compound & symmetry & case & method & remark & result \\
\hline
CrAuF$_{6}$ & R$\bar{3}$ & $\mathrm{Ni_{Cr}}$, 1 in every 4 substituted & r2SCAN & - & net spin magnetic moment per cell 8 μ_B; max. atomic spin moment m$_{s}$ 1.895 μ_B \\
CaH$_{2}$ZnSiO$_{5}$ & Cc & $\mathrm{N_{O}}$ (site 5 of 5), 1 in every 20 substituted & PBEsol & - & net spin magnetic moment per cell 1 μ_B; max. atomic spin moment m$_{s}$ 0.491 μ_B \\
Rb$_{2}$NaAsF$_{6}$ & Fm$\bar{3}$m & $\mathrm{V_{As}}$ (q = 0), 40-atom host supercell & PBEsol & - & net spin magnetic moment per cell 1 μ_B; max. atomic spin moment m$_{s}$ 0.235 μ_B \\
NiCo2Ge2 & Pmma & Au substituting for Co (10-fold site), 1 in 12 & WC & doubtful: the smearing may have much effect on the result & net spin magnetic moment per cell 0.048 μ_B; max. atomic spin moment m$_{s}$ 0.005 μ_B \\
SnGe4SiN8 & I-4 & neutral Ge vacancy, 28-atom cell & PBEsol & - & net spin magnetic moment per cell 4 μ_B; max. atomic spin moment m$_{s}$ 0.568 μ_B \\
Cs$_{2}$Ca$_{2}$PAs & P4mm & $\mathrm{V_{Cs}}$ (q = 0) (next to 2 As, 4 Ca, 4 Cs and 4 P), 48-atom host supercell & LDA & doubtful & net spin magnetic moment per cell 0.007 μ_B; max. atomic spin moment m$_{s}$ 0.001 μ_B \\
tetragonal SrTiO$_{3}$ & - & $\mathrm{As_{Ti}}$, 1 in every 8 substituted & LDA & doubtful & net spin magnetic moment per cell 0.007 μ_B; max. atomic spin moment m$_{s}$ 0.001 μ_B \\
wolframite-type NiMoO$_{4}$ & P2/c & $\mathrm{Rh_{Ni}}$, 1 in every 4 substituted & PBEsol & not the ground state & net spin magnetic moment per cell 5 μ_B; max. atomic spin moment m$_{s}$ 1.357 μ_B \\
RbH$_{3}$O$_{2}$ & Cc & $\mathrm{P_{O}}$ (3-fold site), 1 in every 12 substituted & MS1 & - & net spin magnetic moment per cell 1 μ_B; max. atomic spin moment m$_{s}$ 0.356 μ_B \\
moganite (SiO$_{2}$) & - & $\mathrm{Zn_{Si}}$ (site 2 of 2), 1 in every 18 substituted & PBEsol & - & net spin magnetic moment per cell 2 μ_B; max. atomic spin moment m$_{s}$ 0.330 μ_B \\
Na$_{3}$Ba$_{3}$SbBi$_{2}$ & P31m & $\mathrm{Lu_{Ba}}$, 1 in every 9 substituted & r2SCAN & doubtful: the moment doesn't fit the electron count, so bands are partly filled on this k-mesh & net spin magnetic moment per cell 0.782 μ_B; max. atomic spin moment m$_{s}$ 0.147 μ_B \\
CsVMo$_{2}$O$_{8}$ & P$\bar{3}$ & $\mathrm{W_{Mo}}$, 1 in every 6 substituted & rMS-RPBEl & - & net spin magnetic moment per cell 6 μ_B; max. atomic spin moment m$_{s}$ 1.734 μ_B \\
TlZnCl$_{3}$ & Cc & $\mathrm{V_{Cl}}$ (q = 0) (site 3 of 3), 30-atom host supercell & r2SCAN & - & net spin magnetic moment per cell 1 μ_B; max. atomic spin moment m$_{s}$ 0.114 μ_B \\
UPb$_{2}$TeO$_{8}$ & P2$_{1}$/c & $\mathrm{V_{O}}$ (q = 0) (site 3 of 4), 24-atom host supercell & PBEsol & - & net spin magnetic moment per cell 2 μ_B \\
beta-CuI & P$\bar{3}$m1 & $\mathrm{Te_{I}}$, 1 in every 18 substituted & TASK & - & net spin magnetic moment per cell 0.994 μ_B; max. atomic spin moment m$_{s}$ 0.171 μ_B \\
BaZnCl$_{4}$ & Pbcn & $\mathrm{V_{Ba}}$ (q = 0), 24-atom host supercell & r2SCAN & - & net spin magnetic moment per cell 2 μ_B; max. atomic spin moment m$_{s}$ 0.243 μ_B \\